Calculated properties

compound  system  functional  remark  result
bare TiN(100) surface  Si atom (bonded to 4 O, and to N of the surface) of intact adsorbed Si(OEt)4, adsorbate coverage of 0.86 per nm²  r2SCAN ΔSCF on r2SCAN+rVV10 geometries  not checked against measurements  initial-state part of the Si 2p3/2 shift (relative to Si bonded to 4 O in gaseous Si(OEt)4, after adding the adsorbate-free surface's work function) 0.95 eV
Si(100)-(2×1), with one F on each dimer atom  surface Si atom (bonded to 3 Si, and to N of the adsorbate; 1.4 Å below the adsorbate-free surface's top heavy atom) beside reacted ZrCp(NMe2)3 (split into C9H17FN2Zr (with F from the slab, on F) and C2H6N (on Si)), coverage 0.85 per nm²  r2SCAN ΔSCF on r2SCAN+rVV10 geometries  its lab check passed, but had no case like this; other products may be lower  Si 2p3/2 CLS in the initial-state approximation, relative to the substrate peak 0.13 eV